1T-ZrS2 by r2SCAN+rVV10 -> magnetization M 0.00 μB/atom
RbNbO3 (P4mm) by r2SCAN+rVV10 -> magnetization M 0.00 μB/atom
Zr4AlC2 (Cmcm) by r2SCAN -> magnetization M 0.00 μB/atom
Al32AsP31 (P-43m) by r2SCAN -> magnetization M 0.00 μB/atom
SiTe2 (I4_1/a) by r2SCAN+rVV10 -> magnetization M 0.00 μB/atom
Tc2Mo2O13 (Cmc2_1) by r2SCAN+U+rVV10 -> magnetization M 0.00 μB/atom
Ni2Zr2Hf (P4/mbm) by r2SCAN -> magnetization M 0.00 μB/atom
Ti2KAs2O (I4/mcm) by r2SCAN -> magnetization M 0.00 μB/atom
LiSrCaMg2AlN4 (P2/m) by r2SCAN -> magnetization M 0.00 μB/atom
SbSiAsO6 (P312) by r2SCAN+D4 -> magnetization M 0.00 μB/atom
W2Se3S (P6_3/mmc) by r2SCAN+rVV10 -> magnetization M 0.00 μB/atom
CsCuMgAl4Ge4S12 (I-4) by r2SCAN+rVV10 -> magnetization M 0.00 μB/atom
GaPHF (P-3m1) by r2SCAN+rVV10 -> magnetization M 0.00 μB/atom
BeGeAs2 (Pca2_1) by HSE06 -> magnetization M 0.00 μB/atom
La32BTe23 (I-4) by r2SCAN+rVV10 -> magnetization M 0.00 μB/atom
PtIn (P6/mmm) by r2SCAN -> magnetization M 0.00 μB/atom
Sn16Al31AuTe16 (P2) by HSEsol -> magnetization M 0.00 μB/atom
CuBiSrS3 (Cmcm) by r2SCAN -> magnetization M 0.00 μB/atom
Bi2PbIn4Te (P4mm) by r2SCAN+rVV10 -> magnetization M 0.00 μB/atom
GaFePbCaO5 (P2_12_12_1) by r2SCAN+U -> magnetization M 0.00 μB/atom
Zr2AlSe2 (I4/mmm) by r2SCAN+rVV10 -> magnetization M 0.00 μB/atom
La4Ba3Ge13 (Cmcm) by r2SCAN -> magnetization M 0.00 μB/atom
AuPd3S4 (Cmmm) by r2SCAN -> magnetization M 0.00 μB/atom
Co2Zr4As5 (P-3m1) by r2SCAN -> magnetization M 0.00 μB/atom
LiZnGeO2(BO3) (Pbam) by r2SCAN -> magnetization M 0.00 μB/atom
NiSn4Te2 (P-3m1) by r2SCAN -> magnetization M 0.00 μB/atom
SnZrSr2Si2O10 (Pna2_1) by HSE06 -> magnetization M 0.00 μB/atom
TaLu3O7 (P1) by HSE06 -> magnetization M 0.00 μB/atom
ReHf (Pm-3m) by r2SCAN -> magnetization M 0.00 μB/atom
SrBa2As2 (P2_1/c) by r2SCAN+rVV10 -> magnetization M 0.00 μB/atom
GaInZnP4H4 (P-42_1m) by HSE06 -> magnetization M 0.00 μB/atom
Zr4O2N3 (P63/mmc) by r2SCAN -> magnetization M 0.00 μB/atom